HSE06 predicts that C on the O site in monoclinic hafnium oxide (P2_1/c, no. 14) (charge -1, spin 1/2, on the O site with 4 Hf at a mean 2.20 Å, about C1 symmetry, nucleus: Hf with 6 O at 2.05 to 2.29 Å and 1 C at 2.18 Å, 2.18 Å from the atom with the most spin) (remark: this charge is never the stable one; the isotropic part lacks core polarization) has an isotropic ¹⁷⁷Hf hyperfine coupling a of 36.3 MHz and an axial ¹⁷⁷Hf hyperfine coupling b (A∥ = a + 2b) of 5.32 MHz.